Within PBE, Cu₃Pd₇ in C2 is found to have an average Pd-site bond length (12 nearest neighbors) of 2.744 Å.
Within PBE, Fe4Pd2PtNi in C2/m is found to have an average Pd-site bond length (12 nearest neighbors) of 2.657 Å.
Within PBEsol, Pd3PtNi8 in C2/m is found to have an average Pd-site bond length (12 nearest neighbors) of 2.568 Å.